First-principles data

Formula & Theory & Remark & Result \\
\hline
a (21-30) grain boundary in Ru & r²SCAN (our DFT code, on a learned potential's structure, mesh ang: 32) & - & boundary energy 1.95 J/m² \\
O on Pt(111) & the mean of r²SCAN and BEEF-vdW & may be unconverged & change in work function at 1/4 ML 0.12 eV \\
Σ3 twist (110) molybdenum grain boundary with an impurity C atom occupying interstice 2 & r2SCAN & - & segregation energy per defect -1.24 eV; boundary energy -0.24 J/m²; excess volume 0.265 Å; specific resistance 0.868 fΩ m² \\
B for Si in plane 2 (site 1, with 4 Si as neighbours) at a contact of amorphous Y0.33Si0.67 on Si, sample 4 & r2SCAN & - & volume added by the dopant -11.7 Å³; energy left once the dopant is taken out -0.00011 eV; volume change left once the dopant is taken out, in size 0.013 Å³ \\
sample 2 of the Si/amorphous Ti$_{0.50}$Si$_{0.50}$ junction with Si replaced by Ga at site 5 of the film (neighbour shell of 6 Ti and 3 Si) & r²SCAN (VASP, unrelaxed, k points: 2) & - & segregation energy from the bulk -0.29 eV; shift of the electron barrier 0.012 eV \\
(11-23) grain boundary in Ru with S in hole 1 and S in hole 2 and its roomy atom taken out and its tight atom taken out & r2SCAN & - & excess volume 1.64 Å; specific resistance 1.061 fΩ m² \\
a Σ11(113) grain boundary in Rh with Si for its roomy atom & LDA (VASP, on a learned potential's structure, mesh ang: 32) & - & segregation energy per defect -0.33 eV \\
Σ11 CSL boundary in Cu with a (113) boundary plane & PET-MAD (a learned potential) & - & boundary energy 0.34 J/m²; excess volume 0.152 Å \\
Si migration along the Si³⁺–Ge–Si⁴⁺ path (Ge replacing O) at the Si(001)/SiO$_2$ interface (model A, across-type path 4, Si–O–Si angle 131°) & HSE06 & - & energy change in the hop -0.930 eV \\
a Σ3(112) grain boundary in W with H in hole 1 and N in hole 3 & LDA (CP2K, on a learned potential's structure) & - & specific resistance 1.742 fΩ m² \\
adsorbed oxygen on a single-layer Ag skin on Au(111) & the mean of r²SCAN and BEEF-vdW & - & O adsorption energy at 1/4 ML -0.45 eV; O adsorption energy from 1/4 to 1/2 ML 0.54 eV; O adsorption energy from 1/2 to 1 ML 1.53 eV; change in work function at 1/4 ML 1.15 eV; upright O vibration at 1/4 ML 378 cm⁻¹; energy of swapping the top two layers under oxygen 0.026 eV/atom \\
O/Co(0001) at -3.5% strain & r²SCAN (our DFT code, four layers) & - & O adsorption energy at 1/4 ML -2.60 eV; change in work function at 1/4 ML 0.77 eV \\